Simulation summary

Task: estimate the vdW-DF-C09 result for Sc2GaCu3O6 (space group C2/m).
Answer: formation energy -2.19 eV/atom

Task: estimate the WC result for cubic Ag3Pt (space group Pm-3m).
Answer: density of states within about 0.2 eV of the Fermi level 0.334 states/eV per atom and mean Fermi velocity 8.596 10⁵ m/s